GeS in Fm-3m, on the lattice of GeSe
functional: HSE06
computed band-gap energy: 0.48 eV
measured: unstrained GeS (orthorhombic, Pnma): band gap = 1.8 eV